DFT results

Formula & Case & Functional & Remark & Average ion-clamped dielectric constant ε_∞ \\
\hline
t-phase (P42/nmc) HfO2 with La and Sc dopants on 3.12% and 3.12% of the cation sites and compensating vacancies on 1.56% of the O sublattice & zero pressure, one Hf30LaScO63 SQS & DFT (PBEsol) & not checked against measurements; the tetragonal cell is distorted, and is tetragonal only on average & 5.14 \\
monoclinic (P21/c) ZrO2 with La on 6.25% of the cation sites and compensating vacancies on 1.56% of the O sites, with the dopants filling adjacent cation planes in turn, normal to the polar phase's c axis & stress-free, Zr30La2O63 cell & r2SCAN meta-GGA & not checked against measurements & 4.81 \\
tetragonal (P42/nmc) ZrO2 with Si on 12.5% of the cation sites, with the dopants clustered on neighbouring sites & stress-free, Zr28Si4O64 cell & r2SCAN+rVV10 & not checked against measurements; the tetragonal cell is distorted, and is tetragonal only on average & 4.89 \\
Ce-doped tetragonal ZrO2 (P42/nmc) with 6.25% of the cation sites substituted & epitaxially strained to the (111) plane of the polar phase at -3% biaxial strain, in its own lowest-energy orientation, single Zr30Ce2O64 SQS & DFT-LDA & not checked against measurements; the tetragonal cell is distorted, and is tetragonal only on average & 5.60 \\
Dy-doped monoclinic Hf0.5Zr0.5O2 (P21/c) with Dy on 6.25% of cation sites and charge-compensating vacancies on 1.56% of O sites & zero pressure, one Hf15Zr15Dy2O63 SQS & DFT (PBEsol) & not checked against measurements & 5.04 \\
Sc-doped polar orthorhombic Hf0.5Zr0.5O2 (Pca2₁) with Sc on 6.25% of cation sites and charge-compensating vacancies on 1.56% of O sites & zero pressure, one Hf15Zr15Sc2O63 SQS & HSE06 hybrid DFT & not checked against measurements & 4.50 \\
polar orthorhombic (Pca21) HfO2 with N on 9.38% of the anion sites and compensating vacancies on 4.69% of the O sites & stress-free, Hf32O55N6 cell & DFT (PBEsol) & not checked against measurements & 5.40 \\
aluminum-doped tetragonal Hf0.5Zr0.5O2 (space group P42/nmc) with Al on 6.25% of its cation sites and compensating vacancies on 1.56% of its O sites & epitaxially strained to the (111) plane of the polar phase at +3% biaxial strain, in its own lowest-energy orientation, single Hf15Zr15Al2O63 SQS & DFT (PBEsol) & not checked against measurements; the tetragonal cell is distorted, and is tetragonal only on average & 5.15 \\
polar orthorhombic (Pca21) ZrO2 with Lu on 18.8% of the cation sites and compensating vacancies on 4.69% of the O sites & stress-free, one quasi-random Zr26Lu6O61 cell & DFT-LDA & not checked against measurements; the polar phase is strongly distorted & 5.25 \\
gadolinium-doped tetragonal Hf0.5Zr0.5O2 (space group P42/nmc) with Gd on 18.8% of its cation sites and compensating vacancies on 4.69% of its O sites & zero pressure, one Hf13Zr13Gd6O61 SQS & r2SCAN meta-GGA & not checked against measurements; the tetragonal cell is distorted, and is tetragonal only on average; nearer to cubic than to tetragonal & 4.74 \\
monoclinic (P21/c) HfO2 with Si on 6.25% of cation sites, the dopants filling adjacent cation planes in turn, normal to the polar phase's b axis & no external stress, supercell composition Hf30Si2O64 & DFT-LDA & not checked against measurements & 4.89 \\
monoclinic (P21/c) ZrO2 with Y on 6.25% and Gd on 6.25% of cation sites and compensating vacancies on 3.12% of O sites & zero pressure, one Zr28Y2Gd2O62 SQS & DFT (PBEsol) & not checked against measurements & 5.12 \\
Cd-doped monoclinic Hf0.5Zr0.5O2 (P21/c) with Cd on 9.38% of cation sites and charge-compensating vacancies on 4.69% of O sites & zero pressure, one Zr15Hf14Cd3O61 SQS & r2SCAN+rVV10 & not checked against measurements & 4.64 \\
Lu- and Nb-codoped o-ZrO2 (Pca2₁), Lu at 6.25% and Nb at 6.25% of the cation sublattice & zero pressure, one Zr28Lu2Nb2O64 SQS & DFT (PBEsol) & not checked against measurements & 5.57 \\
zinc-doped tetragonal ZrO2 (space group P42/nmc) with Zn on 9.38% of its cation sites and compensating vacancies on 4.69% of its O sites & zero pressure, one Zr29Zn3O61 SQS & r2SCAN+rVV10 & not checked against measurements; the tetragonal cell is distorted, and is tetragonal only on average & 4.93 \\
monoclinic (P21/c) Hf0.5Zr0.5O2 with Sc on 18.8% of the cation sites and compensating vacancies on 4.69% of the O sites & stress-free, one quasi-random Hf13Zr13Sc6O61 cell & r2SCAN+rVV10 & not checked against measurements & 4.59 \\
manganese-doped tetragonal Hf0.5Zr0.5O2 (space group P42/nmc) with Mn on 9.38% of its cation sites and compensating vacancies on 4.69% of its O sites & zero pressure, one Zr15Hf14Mn3O61 SQS & HSE06 hybrid DFT & not checked against measurements; the tetragonal cell is distorted, and is tetragonal only on average & 4.48 \\
gadolinium-doped tetragonal HfO2 (space group P42/nmc) with Gd on 6.25% of its cation sites and compensating vacancies on 1.56% of its O sites & epitaxially strained to the (001) plane of the polar phase at -3% biaxial strain, in its own lowest-energy orientation, single Hf30Gd2O63 SQS & DFT (PBEsol) & not checked against measurements & 5.15 \\
tetragonal (P42/nmc) HfO2 with Al on 6.25% of the cation sites and compensating vacancies on 1.56% of the O sites & clamped to the polar phase's (001) plane at +1% biaxial strain, in its own lowest orientation, one quasi-random Hf30Al2O63 cell & DFT (PBEsol) & not checked against measurements; the tetragonal cell is distorted, and is tetragonal only on average & 4.99 \\
monoclinic (P21/c) HfO2 with Y on 6.25% and Sc on 6.25% of cation sites and compensating vacancies on 3.12% of O sites & zero pressure, one Hf28Y2Sc2O62 SQS & DFT-LDA & not checked against measurements & 4.85 \\
tetragonal (P42/nmc) ZrO2 with Al on 12.5% of the cation sites and compensating vacancies on 3.12% of the O sites, with the dopants filling adjacent cation planes in turn, normal to the polar phase's a axis & no external stress, supercell composition Zr28Al4O62 & DFT (PBEsol) & not checked against measurements & 5.23 \\
monoclinic P21/c ZrO2 doped with 3.12% Ti on the cation sites & zero pressure, one Zr31TiO64 SQS & HSE06 hybrid DFT & not checked against measurements & 4.55 \\
tetragonal P42/nmc phase of Hf0.25Zr0.75O2 with 6.25% of the O sublattice left vacant without charge compensation & zero pressure, one Zr24Hf8O60 SQS & r2SCAN meta-GGA & not checked against measurements & 5.92 \\
Sc- and Ta-codoped o-ZrO2 (Pca2₁), Sc at 3.12% and Ta at 3.12% of the cation sublattice & zero pressure, one Zr30ScTaO64 SQS & DFT (PBEsol) & not checked against measurements & 5.54 \\
yttrium-doped tetragonal Hf0.5Zr0.5O2 (space group P42/nmc) with Y on 12.5% of its cation sites and compensating vacancies on 3.12% of its O sites & epitaxially strained to the (111) plane of the polar phase at +2% biaxial strain, in its own lowest-energy orientation, single Hf14Zr14Y4O62 SQS & DFT (PBEsol) & not checked against measurements; the tetragonal cell is distorted, and is tetragonal only on average & 5.15 \\
Ti-doped tetragonal Hf0.5Zr0.5O2 (P42/nmc) with 18.8% of the cation sites substituted & zero pressure, one Hf13Zr13Ti6O64 SQS & DFT-LDA & not checked against measurements; the tetragonal cell is distorted, and is tetragonal only on average; the cell is held, and may deform if free & 5.65 \\
Ga- and Ta-codoped o-Hf0.5Zr0.5O2 (Pca2₁), Ga at 3.12% and Ta at 3.12% of the cation sublattice & zero pressure, one Hf15Zr15GaTaO64 SQS & r2SCAN meta-GGA & not checked against measurements & 4.88 \\
Al,F-codoped polar orthorhombic Hf0.5Zr0.5O2 (Pca2₁) with Al on 12.5% of cation sites and F on 6.25% of anion sites & zero pressure, one Hf14Zr14Al4O60F4 SQS & DFT (PBEsol) & not checked against measurements; a more distorted form of the stress-free polar phase is lower & 4.96 \\
polar orthorhombic (Pca21) HfO2 with La on 18.8% of the cation sites and compensating vacancies on 4.69% of the O sites & stress-free, one quasi-random Hf26La6O61 cell & r2SCAN meta-GGA & not checked against measurements; the polar phase is strongly distorted & 4.60 \\
Cd-doped polar orthorhombic HfO2 (Pca2₁) with Cd on 3.12% of cation sites and charge-compensating vacancies on 1.56% of O sites & zero pressure, one Hf31CdO63 SQS & r2SCAN meta-GGA & not checked against measurements & 4.68 \\
Ba-doped monoclinic Hf0.25Zr0.75O2 (P21/c) with Ba on 6.25% of cation sites and charge-compensating vacancies on 3.12% of O sites & zero pressure, one Zr23Hf7Ba2O62 SQS & r2SCAN meta-GGA & not checked against measurements & 4.74 \\
Al/Nb co-doped tetragonal HfO2 (P42/nmc) with 6.25% Al and 6.25% Nb on the cation sites & zero pressure, one Hf28Al2Nb2O64 SQS & r2SCAN+rVV10 & not checked against measurements; the tetragonal cell is distorted, and is tetragonal only on average; the cell is held, and may deform if free & 4.71 \\